According to rev-vdW-DF2, (NS$_{2}$)(AsF$_{6}$) [C2/m] has a theoretical band gap of 2.41 eV.
According to r2SCAN+U, CuO [P3$_{2}$21] has a theoretical band gap of 1.15 eV.